DFT results

## monoclinic HfO2 [P21/c], Ca on Hf's site next to interstitial H, net spin 1 μB at charge -2 and 0 μB at charge -3, in a metastable form at charge -2
DD-r2SCAN results
remark: one charge is never the lowest (negative U); the pair isn't bound at some charges; the host also self-traps holes; such values missed their lab check
emission FWHM at 0 K for hole capture in charge state -3: 0.55 eV